| Compound | Case | Method | Remark | Mean adsorption energy per N atom (N taken from gaseous NH3 minus 3/2 H2, negative if exothermic) [eV] |
|---|---|---|---|---|
| adsorbed atomic N layer on the Pt(111) face | nitrogen coverage 10.6 nm⁻² | BEEF-vdW on rescaled rev-vdW-DF2 geometries | the same calculation in rev-vdW-DF2 missed its lab check on pure metals; metastable, as a structure with two adatoms bonded lies lower | 2.06 |
| layer of atomically adsorbed N on the Ti5Si3(0001) face terminated by both Si and Ti | nitrogen coverage 4.2 nm⁻² | BEEF-vdW on rescaled rev-vdW-DF2 geometries | the same calculation in rev-vdW-DF2 missed its lab check on pure metals; metastable, as a structure with one of the layer's atoms under the surface lies lower | -0.72 |
| a layer of atomic N on the Mo(111) surface | 9.7 N atoms/nm² | BEEF-vdW on rescaled rev-vdW-DF2 geometries | the same calculation in rev-vdW-DF2 missed its lab check on pure metals; the layer reconstructs the surface, and other reconstructions may be lower | -0.38 |
| layer of atomically adsorbed N on the IrAl(110) face terminated by both Al and Ir | nitrogen coverage 5.9 nm⁻² | rev-vdW-DF2 | this method missed its lab check on pure metals; the layer reconstructs the surface, and other reconstructions may be lower; metastable, as a structure with two adatoms bonded lies lower | 1.21 |
| a layer of atomic N on the Si-terminated NbSi2(10-12) surface | 4.9 N atoms/nm² | BEEF-vdW on rescaled rev-vdW-DF2 geometries | the same calculation in rev-vdW-DF2 missed its lab check on pure metals | -0.10 |